First-principles data

PtCs2I2Br4 in I4/mmm, No. 139 | r2SCAN+rVV10 | average volume per atom: 35.5 A^3/atom
Au2AgCu in P4/mmm, No. 123 | DFT (r2SCAN) | formation enthalpy: -0.07 eV per atom
In7Pt2Sc in I4/mmm, No. 139 | DFT (r2SCAN) | total DOS at the Fermi energy calculated with SOC: 0.29 per eV per atom
C4H6HgN8 in I41/a | r2SCAN+rVV10 | formation enthalpy: 0.13 eV per atom
Ba3SiAs4 in Pnma, No. 62 | r2SCAN+rVV10 | NN Si–As separation: 2.29 Å | NN Ba–As separation: 3.14 Å
Ga9Ru2Ca3 in Immm, No. 71 | DFT (r2SCAN) | average QTAIM atomic volume of Ca: 13.3 Å^3 | average QTAIM atomic volume of Ru: 20.6 Å^3 | average QTAIM atomic volume of Ga: 19.1 Å^3
MnInCrO4 in Imma | r2SCAN+U | energy offset ΔE to the next same-spin valence band: 0.04 eV
PdCu5 in C2/m | DFT (r2SCAN) | bare intraband plasma frequency ħω_p: 7.32 eV | lowest principal unscreened plasma frequency: 7.02 eV | plasmonic FOM (−Re ε/Im ε) at 633 nm: 0.82 | percentage of solar radiation absorbed by an opaque slab: 27 % | T_vis of a 10 nm film: 32 % | bandwidth of hyperbolic dispersion: 0.00 eV
La6As2P3Se in C2/m, No. 12 | r2SCAN+rVV10 | centroid of the occupied As 4p PDOS (E_F = 0): -2.12 eV | phosphorus 3p occupation number per atom: 3.9 | centroid of the occupied P 3p PDOS (E_F = 0): -2.31 eV | selenium 4p occupation number per atom: 4.5 | centroid of the occupied Se 4p PDOS (E_F = 0): -3.88 eV
AlFe4W in F-43m, No. 216 | DFT (r2SCAN) | bulk elastic modulus: 174 GPa
α-cesium molybdate | DFT (r2SCAN) | cesium 5p occupation number per atom: 5.9 | centroid of the occupied Cs 5p PDOS (E_VBM = 0): -5.84 eV | molybdenum 4d occupation number per atom: 3.5 | centroid of the occupied Mo 4d PDOS (E_VBM = 0): -2.80 eV | oxygen 2p occupation number per atom: 4.9 | centroid of the occupied O 2p PDOS (E_VBM = 0): -1.15 eV
Ir3Mg5 in Cmmm, No. 65 | DFT (r2SCAN) | real part of the dielectric function at 633 nm: -11 | imaginary permittivity ε″ at 633 nm: 20
WMnSr2O6 in P2_1/c, No. 14 | r2SCAN+U | manganese 3d occupation number per atom: 5.2 | centroid of the occupied Mn 3d PDOS (E_VBM = 0): -2.26 eV | tungsten 5d occupation number per atom: 3.0 | centroid of the occupied W 5d PDOS (E_VBM = 0): -5.46 eV | oxygen 2p occupation number per atom: 5.1 | centroid of the occupied O 2p PDOS (E_VBM = 0): -3.49 eV
InAu2AgMg2Y3 in Amm2, No. 38 | DFT (r2SCAN) | density of electronic states at ε_F: 0.63 per eV per atom
PdRhCo2 in P4/mmm, No. 123 | DFT (r2SCAN) | Co magnetic moment: 2.24 Bohr magnetons | Rh magnetic moment: 0.94 Bohr magnetons | Pd magnetic moment: 0.36 Bohr magnetons
VW3Mo8 in Immm | DFT (r2SCAN) | calculated bandgap energy: 0.00 eV